When the neutral V_O defect in anatase TiO2 (supercell size: 30 atoms) is calculated with vdW-DF (remark: doubtful: the moment doesn't fit the electron count, so bands are partly filled on this k-mesh), the total spin moment per cell is 0.581 μ_B and the max. atomic spin moment m_s is 0.081 μ_B.
When a (11-20) slab of rhombohedral VSiC2 (R3m) (thickness t = 6.2 Å) is calculated with PBEsol (remark: doubtful), the average DOS within approximately ±0.2 eV of the Fermi level is 0.331 states/eV per atom.
When rhombohedral ordered In0.4Al0.6Sb (R3m) is calculated with PBEsol, the a-axis length is 4.454 Å, the length of lattice vector c is 54.55 Å, the mass per unit volume is 4.886 g/cm^3, the mean nearest-neighbour distance is 2.692 Å and the shortest interatomic distance is 2.656 Å.
We ran PW91 on the (110) surface of chalcopyrite AgAlS2 (I-42d) (9.9 Å film) (remark: doubtful: it includes the strain energy of another functional's geometry) and found that its surface energy σ is 0.46 J/m^2.
We ran PBE on monoclinic Ge2SnN4 (Cc) and found that its E_form is 0.21 eV atom⁻¹.
We ran PBE+D3(BJ) on the Cl_Se defect in trigonal Hf2ZrS5Se (P3m1) (1 of 4 replaced) (remark: doubtful) and found that its total spin moment per cell is 0.246 μ_B and its max. atomic spin moment m_s is 0.020 μ_B.
When the (11-20) surface of InScZnO4 (R3m) (5.1 Å film) is calculated with MACE-MPA-0 (machine-learned potential), the surface energy σ is 1.05 J/m^2.
When rhombohedral La3LuO6 (R-3) is calculated with PBE, the average volume per atom is 17.3 Å³ per atom.
When 4H-ZnS (P63mc) is calculated with PBE, the a-axis length is 3.848 Å, the length of lattice vector c is 12.60 Å, the mass per unit volume is 4.006 g/cm^3, the mean nearest-neighbour distance is 2.358 Å and the shortest interatomic distance is 2.357 Å. Experiment gives it a = 3.82, c = 12.48 Å (4H). Experiment gives ZnS (hexagonal, P63mc) a density of 4.09 g/cm³.
We ran PBEsol on the neutral V_In defect (site 2 of 2) in orthorhombic In2AlN3 (Cmc21) (supercell size: 24 atoms) and found that its mean outward relaxation of the nearest neighbours around the defect is 0.187 Å and its maximum host-atom displacement is 0.209 Å.
We ran optB88-vdW on the F_O defect in cubic SrTiO3 (1 of 24 replaced) (remark: doubtful: it includes the strain energy of another functional's geometry) and found that its substitution energy E_sub is -0.40 eV.
We ran MACE-MPA-0 (machine-learned potential) on rhombohedral Ag2Cu2Al (R3m) and found that its single-crystal elastic constant C44 is 28.54 GPa, its Poisson's ratio (Voigt–Reuss–Hill average) is 0.352, its speed of sound (longitudinal, polycrystalline) is 4.133 km s⁻¹, its S-wave velocity of the polycrystalline material is 1.973 km s⁻¹ and its elastic Debye temperature θ_D is 266.6 K.
When monoclinic LaYCo4Au4As4 (Pm) is calculated with PBEsol, the average DOS within approximately ±0.4 eV of the Fermi level is 0.764 states/eV per atom, the spin polarization near the Fermi level is -15.09 % and the max. atomic spin moment m_s is 0.488 μ_B.
When a (11-20) slab of rhombohedral KScO2 (R-3m) (thickness t = 9.6 Å) is calculated with HSE06, the electron affinity is 1.05 eV.
When La2AsN (P4/mmm) is calculated with PBE, the mixing energy relative to LaN and LaAs in the Fm-3m structure is 366.4 meV/atom.
We ran PBE on spinel Co2SiO4 and found that its average DOS within approximately ±0.4 eV of the Fermi level is 0.596 states/eV per atom, its spin polarization near the Fermi level is -97.96 % and its max. atomic spin moment m_s is 2.593 μ_B. Experiment gives Co2SiO4 (olivine, Pnma) an ordered moment of 3.3 μB (for Co, neutron diffraction).